{"formula": "Nb3Ti5C2N6", "sg": "Pm", "case": "Hf_Nb (next to 1 C and 5 N), 1-in-6 replacement", "xc": "HSE06", "N(E) within ~0.4 eV of EF [states/eV per atom]": 0.302}
{"formula": "AlSrSi2", "sg": "P-3m1", "xc": "LDA", "enthalpy of formation [eV/atom]": -0.4}